Within DFT (r2SCAN), FeHfSb in P63mc (remark: doubtful: it includes the strain energy of another functional's geometry) is found to have a formation energy of -0.25 eV/atom.

Within DFT (LDA), Ga2CaTe4 in P-42m (remark: doubtful: it includes the strain energy of another functional's geometry) is found to have a formation energy of -0.49 eV/atom.

delafossite ScAgO2 in R-3m was studied in RPA@r2SCAN, where its formation energy equals -2.49 eV/atom.

Within PET-MAD-S 1.6 (machine-learned potential), Fr5BrClI3 in P1 (40% unlike-species pairs, P1 ordering) is found to have a formation energy of -1.88 eV/atom.

Within MACE-MPA-0 (machine-learned potential), ScAlTa2O8 in P2 is found to have a formation energy of -3.21 eV/atom.

Within RPA@r2SCAN, VCr7 in P4/mmm is found to have a formation energy of -0.05 eV/atom.

Within PET-OMat-S (machine-learned potential), ScMg3Te4 in Cmmm is found to have a formation energy of -0.87 eV/atom.

Within RPA@r2SCAN, Hf4N3 in C2/m is found to have a formation energy of -1.54 eV/atom.

Within DFT (r2SCAN), TiPSe in Immm (remark: doubtful: it includes the strain energy of another functional's geometry) is found to have a formation energy of -1.04 eV/atom.

Within MACE-MPA-0 (machine-learned potential), In4Na4As3P in P1 is found to have a formation energy of -0.34 eV/atom.

Within revTPSS, Cd2Pb2SeTe3 in Pmm2 (remark: doubtful: it includes the strain energy of another functional's geometry) is found to have a formation energy of -0.36 eV/atom.

Ni4Zr4Si3Ge in Pm was studied in r2SCAN+rVV10, where its formation energy equals -0.93 eV/atom.

Within optB88-vdW, As2Se5 in C2/m (remark: doubtful: it includes the strain energy of another functional's geometry) is found to have a formation energy of -0.02 eV/atom.

GaNi3Co4 in I4/mmm was studied in DFT (r2SCAN) (remark: doubtful: it includes the strain energy of another functional's geometry), where its formation energy equals -0.06 eV/atom.

Within MS-B86bl, Zr4AuHgC2 in P-6m2 is found to have a formation energy of -0.73 eV/atom.

Within LAK, stibivanite (Sb2VO5) in C2/c (FM) (remark: doubtful: it includes the strain energy of another functional's geometry) is found to have a formation energy of -2.02 eV/atom.